Computed values

HSE run on MnGa2O4 (No. 12) (remark: not the ground state) finished: total magnetic moment per atom = 0.7 μB/atom
HSE12s run on Pt4Ni3Ga (100) surface (No. 139), 5.8 Å slab (remark: doubtful: the cells may be in different spin or electronic states, so their differences needn't come from the stated change) finished: total magnetic moment per atom = 0.6 μB/atom
r²SCAN run on ScMnSi (100) surface (No. 129), 7.5 Å slab finished: total magnetic moment per atom = 1.0 μB/atom
GGA-PBEsol run on MgMnP (100) surface (No. 129), 5.6 Å slab finished: total magnetic moment per atom = 0.5 μB/atom
r²SCAN run on MnAu2Ag (100) surface (No. 119), 6.0 Å slab finished: total magnetic moment per atom = 1.2 μB/atom
GGA-PBEsol run on inverse Heusler Mn2CoGe (110) surface, 8.0 Å slab (remark: doubtful: the run may have ended in a false, metastable or unconverged electronic or spin state) finished: total magnetic moment per atom = 1.2 μB/atom
GGA-PBEsol run on Ce2Pd2Cd (100) surface (No. 127), 11.5 Å slab finished: total magnetic moment per atom = 0.3 μB/atom
r²SCAN run on Nb2Fe3Al (No. 194) finished: total magnetic moment per atom = 0.9 μB/atom
TM run on AlB2-type CrB2 (10-11) surface (No. 191), 7.7 Å slab finished: total magnetic moment per atom = 0.1 μB/atom
OFR2 run on Nb3Fe (No. 123) finished: total magnetic moment per atom = 0.1 μB/atom
GGA-PBEsol run on HfTiAu10Zn8 (No. 139) (remark: doubtful: two programs disagree under PBEsol) finished: total magnetic moment per atom = 0.1 μB/atom
HSE run on ZrMnRh2 (110) surface (No. 225), 4.4 Å slab finished: total magnetic moment per atom = 1.2 μB/atom
HSE run on Fe5Ir (010) surface (No. 65), 17.3 Å slab finished: total magnetic moment per atom = 2.7 μB/atom
GGA-PBEsol run on KOsF6 (No. 166) finished: total magnetic moment per atom = 0.4 μB/atom
GGA-PBEsol run on LiTiFePt (110) surface (No. 216), 6.2 Å slab finished: total magnetic moment per atom = 0.3 μB/atom
HSE run on AgCuF3 (Pnma), (001) surface, 8.3 Å film (remark: doubtful) finished: total magnetic moment per atom = 0.2 μB/atom
r²SCAN run on VPd5Au2 (100) surface (No. 139), 9.8 Å slab finished: total magnetic moment per atom = 0.2 μB/atom
DFT-LDA run on Cu4MnSe4 (No. 121) finished: total magnetic moment per atom = 0.3 μB/atom
GGA-PBEsol run on Fe3Ni3Pt (No. 107) finished: total magnetic moment per atom = 1.5 μB/atom
SOGGA run on RuCoNi (C2/m) finished: total magnetic moment per atom = 0.6 μB/atom
HISS run on CoCrAs2 (010) surface (No. 31), 10.7 Å slab finished: total magnetic moment per atom = 1.1 μB/atom
mBEEF run on L10 FeNi (110) surface (No. 123), 7.0 Å slab finished: total magnetic moment per atom = 1.8 μB/atom
WC run on HfNi6Zn (No. 187) finished: total magnetic moment per atom = 0.0 μB/atom
HSE run on BaNbRhO6 (11-20) surface (No. 149), 5.3 Å slab finished: total magnetic moment per atom = 0.0 μB/atom
GGA-PBEsol run on FeCo2Ni2 (10-11) surface (No. 166), 8.5 Å slab finished: total magnetic moment per atom = 1.5 μB/atom
r²SCAN run on TiVRuSn (110) surface (No. 216), 4.4 Å slab finished: total magnetic moment per atom = 0.8 μB/atom
r²SCAN run on LiCaCoH6, (110) thin film, roughly 9 Å in thickness, outermost H sites occupied by Cl finished: total magnetic moment per atom = 0.1 μB/atom
r2SCAN+D3(BJ)-ATM run on corundum-type V2O3 (11-20) surface, 9.5 Å slab finished: total magnetic moment per atom = 0.8 μB/atom
r2SCAN+rVV10 run on Zn2MnNbO6 (No. 1) finished: total magnetic moment per atom = 0.4 μB/atom
r²SCAN run on Co3Si (001) surface (No. 63), 10.9 Å slab finished: total magnetic moment per atom = 1.0 μB/atom
r²SCAN run on Hf2VTe6 (No. 12), two-dimensional crystal, number of layers: 1 finished: total magnetic moment per atom = 0.2 μB/atom
GGA-PBEsol run on Sc3FeC4 (Immm), (010) surface, 10.8 Å film finished: total magnetic moment per atom = 0.0 μB/atom